With r²SCAN, we obtain for Ca6Si2N (space group Fm-3m) a magnetic moment per atom of 0.00 μ_B/atom.
With r²SCAN, we obtain for Sr2Ga intermetallic (space group C2/m) a magnetic moment per atom of 0.00 μ_B/atom.
Calculations on lithium nickel aluminum oxide (Li2NiAlO4) (space group P2/m) with r2SCAN+U yield a magnetic moment per atom of 0.00 μ_B/atom.
With r2SCAN+rVV10, we obtain for barium ruthenium boride (BaRuB) (space group P4/nmm) a magnetic moment per atom of 0.00 μ_B/atom.
Calculations on BaScPd (space group P4/nmm) with r²SCAN yield a magnetic moment per atom of 0.00 μ_B/atom.
With r²SCAN, we obtain for thallium neptunium oxide (Tl3Np2O7) (space group P-1) a magnetic moment per atom of 0.00 μ_B/atom.
Calculations on cerium plutonium oxide (Ce4PuO10) (space group I4/mmm) with r²SCAN yield a magnetic moment per atom of 0.27 μ_B/atom.
Calculations on Ba6Rh2Pd intermetallic (space group P-31m) with r²SCAN yield a magnetic moment per atom of 0.00 μ_B/atom.
With r²SCAN, we obtain for La2Sc2Si2N (space group I4/mmm) a magnetic moment per atom of 0.00 μ_B/atom.
Calculations on cesium yttrium sulfide (Cs6YS4) (space group P63mc) with r2SCAN+rVV10 yield a magnetic moment per atom of 0.00 μ_B/atom.
With r2SCAN+rVV10, we obtain for rubidium lead protactinium selenide (Rb2PbPaSe4) (space group P2/m) a magnetic moment per atom of 0.00 μ_B/atom.
With r²SCAN, we obtain for ordered Sr1.5Ca0.5Zn (space group P4mm) a magnetic moment per atom of 0.00 μ_B/atom.
With r2SCAN+rVV10, we obtain for Ba3PdBi intermetallic (space group P21/m) a magnetic moment per atom of 0.00 μ_B/atom.
With r2SCAN+rVV10, we obtain for Ba4PS2 (space group Cmcm) a magnetic moment per atom of 0.00 μ_B/atom.
Calculations on sodium iron chloride (Na2Fe2Cl7) (space group P21) with r2SCAN+U+rVV10 yield a magnetic moment per atom of 0.09 μ_B/atom.
With DFT-LDA, we obtain for columbite CoNb2O6 (remark: in its own antiferromagnetic order) a magnetic moment per atom of 0.00 μ_B/atom.